* Pca2_1 Hf$_{0.5}$Zr$_{0.5}$O$_{2}$ (111) slab in vacuum (6 cation layers), polar axis c, Hf and Zr in alternate planes, with 1 × (OH⁻ added on the positive face and H⁺ added on the negative face), doped with 1 Sr for Hf and 1 O vacancy per 45 Å² cell, dopants in the outermost cation layer at the polarization's positive face: r2SCAN on r2SCAN+rVV10 geometries (remark: the same calculation in r2SCAN+rVV10 missed its lab check; includes a lasting rearrangement of the host; the doped film is only metastable with the dopants in the middle; includes a rearrangement of a face with the dopants in the middle) segregation energy relative to the film midplane, with E$_{seg}$ < 0 meaning segregation is favourable -2.790 eV per Sr